Computed values

[ωB97X-D3(BJ)] gaseous Ti(OMe)3(OSiMe3)⁻, doublet, anion of: trimethoxo(trimethylsiloxo)titanium: shortest centre–ligand Ti–O bond distance = 1.904 Å, largest Ti–O separation between centre and ligand = 1.928 Å, O-Ti-O bond angle (min.) = 104 degrees, max. bond angle O-Ti-O = 120 degrees